{"formula": "A-La2O3", "case": "Al–Y defect pair (Al_{La}–Y_{La}), charge -1, spin 1/2, about Cs symmetry, nucleus: Y with 7 O at 2.20 to 2.99 Å and 1 Al at 3.19 Å, part of the defect and with the most spin", "xc": "DFT-HSE06", "remark": "the isotropic part lacks core polarization", "principal ⁸⁹Y hyperfine value (smallest in size) [MHz]": -6.71, "principal ⁸⁹Y hyperfine value (middle in size) [MHz]": -7.51, "principal ⁸⁹Y hyperfine value (largest in size) [MHz]": -10.5}
{"formula": "baddeleyite (ZrO2)", "case": "Y–vacancy defect pair (Y_{Zr}–V_{O}), charge 0, spin 1/2, on the O site with 3 Zr at a mean 2.09 Å, about C1 symmetry, nucleus: Y with 6 O at 2.16 to 2.29 Å, part of the defect, 4.08 Å from the atom with the most spin", "xc": "DFT-HSE06", "remark": "hardly checked against measurements for such a metal; the isotropic part lacks core polarization", "principal ⁸⁹Y hyperfine value (smallest in size) [MHz]": -33.2, "principal ⁸⁹Y hyperfine value (middle in size) [MHz]": -34.2, "principal ⁸⁹Y hyperfine value (largest in size) [MHz]": -45.5}